{"compound": "p(2×2)-O/Ir(111) (0.25 ML, fcc hollow)", "system": "C atom (in C6H5CoO; bonded to H, 2 C and Co; one of 5 alike) of reacted CoCp(CO)2 (split into C6H5CoO (on Ir) and CO (on Ir)), coverage = 0.98/nm2", "method": "r2SCAN ΔSCF on r2SCAN+rVV10 geometries", "remark": "its lab check passed, but had no case like this; other products may be lower", "core-level C 1s binding energy (from the Fermi level, calibrated to one measured line) [eV]": 284.24}
{"compound": "amorphous SiO2 network", "system": "one Ar atom", "method": "r2SCAN on r2SCAN+rVV10 geometries", "remark": "not checked against measurements; a learned potential made the glass", "solution energy at the lowest site (from the free gas, negative if bound, median over 5 cells) [eV]": -0.08}
{"compound": "initially bare Si0.5Ge0.5(100), with buckled dimers (p(2×2)), after adsorbing 4.9 F per nm²", "system": "reaction 1/2 F2(g) → F(surface), surface unit cell of 1.23 nm²", "method": "RPBE//r2SCAN+rVV10", "remark": "r2SCAN+rVV10 missed its lab check on metals; a rebuilt layer, which a real surface needn't reach; one random arrangement of the alloy", "mean reaction energy (from zero up to this coverage) [eV]": -4.06, "mean reaction energy (from 3.3 per nm² up to this coverage) [eV]": -3.84}
{"compound": "Al", "space_group": "Fm-3m", "system": "Ti substituting for Al at the (111) coherent twin boundary", "method": "r2SCAN (VASP)", "relaxation volume (far from the fault) [Å³]": 1.0}
{"compound": "gas-phase reaction Cr(C6H6)(CO)3 → Cr(C6H6)(CO)2 + CO", "method": "CCSD(T)//PBE0-D3(BJ)", "remark": "a ground state's spin is unsure; the program warned about an electronic state", "bond dissociation enthalpy at 298 K [kJ/mol]": 208.8}
{"compound": "Mo((CH3)3CN)(N(CH3)2) adsorbed on Mo(110)", "method": "rev-vdW-DF2", "remark": "this method missed its lab check", "formation energy (against Mo(s), CH4(g), NH3(g) and H2(g)) [eV]": 2.55}
{"compound": "W", "space_group": "Im-3m", "system": "B interstitial, lowest-energy site, B coordinated by 6 W, B from B2H6 with H2 released", "method": "r2SCAN", "remark": "this method missed its lab check on heats of solution", "solution energy (without zero-point energy) [eV]": 2.36, "solution energy (with zero-point energy) [eV]": 2.06}
{"compound": "the aqueous oxidation of the Si-Si bond of SiF2-Si on an edge of a ten-atom cage cut from silicon and capped with H, as on a (100) face (a cluster model of silicon) by peracetic acid", "system": "3 further explicit waters, etchant at 1 mol/L, multistep oxidation", "method": "ωB97M-V/SMD//B3LYP-D4", "remark": "this method missed its lab check", "Gibbs energy barrier at 25 °C (largest rise from the reactants or any minimum reached first) [kJ/mol]": 50.5, "log10 of the Eyring rate per bond in s⁻¹ (25 °C, 1 mol/L of etchant)": 4.0, "log10 of the second-order Eyring rate constant per bond in L mol⁻¹ s⁻¹ (25 °C, dilute limit)": 4.0}